Si (Fd-3m), cleavage fracture on a (111) plane decorated with Te_Si substitutional defects, 1.95 Te per nm² or 1 per 4 primitive cells of the plane, neutral cell, cut between atomic planes 2.36 Å apart by HSE06 on r2SCAN geometries (remark: not checked against measurements; may depend on the slab's thickness; less certain, as the guest may lift the face's reconstruction) => change in the relaxed work of separation per Te atom (its segregation energy from the crystal to the new surface, negative if it embrittles) -3.08 eV, relative change in the relaxed work of separation (from the pure crystal's) -31.5 %, relaxed work of separation (both faces together) 2.10 J/m²